Simulation summary

compound, symmetry, case, method, remark, result
pristine RuAl (110) facet, -, "O atom (bonded to N) of intact adsorbed NO, θ = 1.00 nm⁻²", r2SCAN ΔSCF on r2SCAN+rVV10 geometries, "not checked against measurements; at best metastable, as a reacted form is lower", "O 1s binding energy shift relative to O bonded to 2 H in gas-phase H2O, with the work function of the adsorbate-free surface added -2.94 eV; oxygen 1s chemical shift (initial-state part, relative to oxygen bonded to 2 H in H2O vapour, after adding the work function of the surface without adsorbates) 2.90 eV; core-hole screening part of ΔEB(O 1s) relative to O coordinated by 2 H in H2O(g), with the adsorbate-free work function Φ added -5.84 eV"
w-ZnO:Mn with Mn at 8.33% of cation sites, -, "zero stress, one Zn44Mn4O48 special quasirandom structure (SQS)", DFT-PBEsol, the same calculation in HSE06 missed its lab check, calculated band gap Eg (counting any defect levels) 0.00 eV
wurtzite AlN, P63mc, "Li on Al's site next to O on N's site, in its lowest form at each charge", DD-r2SCAN, the spin is unsure; not checked against measurements, "trap level Et − Ev (+/0) 1.07 eV; dε(+1/0)/dP, referenced to the VBM -7 meV/GPa; ∂(E_CBM − ε(+1/0))/∂P 51 meV/GPa"
isolated neutral H–I diatomic system, -, "lowest potential curve found, separated-atom asymptote set to zero", scalar-relativistic r2SCAN, not checked against measurements, potential energy of interaction with the atoms 0.25 Å apart 699.7 eV; potential energy of interaction with the atoms 0.3 Å apart 470.4 eV; potential energy of interaction with the atoms 0.35 Å apart 325.2 eV; potential energy of interaction with the atoms 0.4 Å apart 231.3 eV; potential energy of interaction with the atoms 0.45 Å apart 169.3 eV; potential energy of interaction with the atoms 0.5 Å apart 127.0 eV
amorphous Al2O3 surface with OH at an areal density of 7.2 nm⁻², -, "surface O atom (bonded to O and 2 Al; 2.3 Å below the adsorbate-free surface's top heavy atom) beside reacted F2 (split into 2 × F (on Al)), θ = 0.90 nm⁻²", r2SCAN+rVV10, "one small patch, and a learned potential made the glass; the surface is metastable, as it has a lower form; other products may be lower", length of the O–O bond 1.48 angstrom; shortest O–Al bond length 1.81 angstrom; largest bond length d(O–Al) 1.96 angstrom
"polar o-HfO2 (101) (bulk Pmn2_1, free-standing slab, 6 cation layers)", -, "per 26 Å² surface cell, 1 O replaced with F on the negative polar face and as many F⁻ added to the positive one, axes of the 3.4 × 5.1 × 3.8 Å cell", one-shot HSE06 on r2SCAN+rVV10 orbitals and geometries, this method missed its lab check; it may have no barrier to the lower form; only metastable; the k-mesh can miss a band edge, "IP (bulk VBM, P⁺ surface) 7.98 eV; ionization energy from the bulk VBM at the negative polar surface 7.96 eV"
nickel monoaluminide, Pm-3m, "free-standing [111] NW (diameter 1.07 nm), 38-atom Al19Ni19 repeat unit", RPBE on rescaled r2SCAN geometries, not checked against measurements, formation energy per atom relative to the parent bulk crystal at 0 K 0.469 eV/atom; excess energy per unit nominal surface area at 0 K 1.65 J/m^2
polar orthorhombic (Pca21) Hf0.5Zr0.5O2 with Y on 12.5% of the cation sites and compensating vacancies on 3.12% of the O sites, -, "stress-free, one quasi-random Hf14Zr14Y4O62 cell, single domain, axis 1 the long one and 3 along the polarization as counted from fluorite", DFT-PBEsol, not checked against measurements; functionals disagree widely, "piezoelectric modulus d33 -1.2 pm/V; d33,f with in-plane substrate clamping, along c -1.41 pm/V"
the aqueous equilibrium [Te(OH)3(H2O)2]⁺ ⇌ [TeO(OH)2(H2O)2] + H⁺, -, -, ωB97M-V/SMD//B3LYP-D4 with 12 explicit outer waters, this method missed its lab check; the method's mean absolute error on like measurements is 1.6 log units, acid dissociation constant (pKa) at 25 °C 1.7; standard Gibbs free energy of reaction at 25 °C 9.6 kJ/mol
amorphous InGaZnO_x (In/Ga/Zn molar ratio 1/1/4), -, "O atom (bonded to 1 Ga and 2 Zn; 2.07 Å from the defect) at interstitial H (charge +1; as a hydroxyl; nearest metals Zn at 2.5 Å, Zn at 2.5 Å, In at 2.6 Å, Zn at 2.7 Å and In at 2.7 Å)", HSE06 on r2SCAN geometries, such values missed their lab check; a learned potential made the glass; includes a lasting rearrangement of the glass, C_Q(¹⁷O) 4.03 MHz
gas-phase insertion reaction of SiH2 with ScBr3 giving Sc(SiH2Br)Br2, -, -, PW6B95-D3(BJ)//ωB97X-D3(BJ), the same calculation in ωB97M-V missed its lab check on transition metals' reaction enthalpies; the bond is only partly broken in the product, enthalpy of reaction at 298 K -178.4 kJ/mol
c-elemental silicon, -, "Pt_i defect, ground-state structure at each charge state q", DFT (r2SCAN), -, lowest principal elastic dipole moment at charge 0 (positive sign: defect expands the lattice) 7.9 eV; median of the three elastic dipole tensor eigenvalues for the defect with charge 0 (positive when the crystal tends to expand) 8.8 eV; maximum eigenvalue of the elastic dipole tensor Pij for q = 0 (positive = expansive) 8.8 eV
amorphous InGaZnO_x (In/Ga/Zn molar ratio 1/3/2), -, "O atom (bonded to 1 In, 1 Ga and 1 Zn; 3.83 Å from the defect) at interstitial H (charge +1; as a hydroxyl; nearest metals Ga at 2.4 Å, In at 2.7 Å, In at 2.7 Å, Ga at 3.0 Å and Zn at 3.3 Å)", DFT (r2SCAN), "not checked against measurements; a learned potential made the glass; without the cell's charged background, about 0.2 eV higher per unit of positive charge; with the core hole its sign may differ", "O 1s binding energy shift without final-state effects, relative to the O average in the defect-free film 0.25 eV; initial-state O 1s core-level binding energy shift relative to the same atom in the defect-free structure 0.20 eV"
wurtzite GaN with Li on 2.08% of the cation sites and Zr on 4.17% of the cation sites, -, "stress-free, one quasi-random Ga45Zr2LiN48 cell", DFT (LDA), not checked against measurements, unit-cell edge length a 3.172 angstrom; c-axis length 5.148 angstrom
gallium monoarsenide, F-43m, "interstitial He at the (111) extrinsic stacking fault, charge state 0", r2SCAN (VASP), not checked against measurements, segregation energy at the most favorable site in or next to the fault (negative if bound) -0.190 eV
interstitial H in amorphous In-Zn oxide (In:Zn = 5:1), -, 174-atom sample no. 7, DFT (r2SCAN), a learned potential made the glass; not checked against measurements, "mean energy over all O sites relative to the most stable form found, charge +1 0.67 eV; std. dev. of E over all O sites, charge state +1 0.38 eV"